Simulation summary

LaIn3Bi2 (C2/c), (001) surface plane, d_slab = 13.8 Å | WC | workfunction: 3.9 eV
Hf6GaBi2 (P-62m), (10-10) surface plane, d_slab = 19.7 Å | GGA-PBEsol | workfunction: 3.9 eV
Nb4N5 (I4/m), (110) surface plane, d_slab = 9.7 Å | r2SCAN meta-GGA (remark: doubtful) | workfunction: 3.4 eV
Ti4Co (I4/m), (100) surface plane, d_slab = 10.5 Å | BEEF-vdW | workfunction: 3.8 eV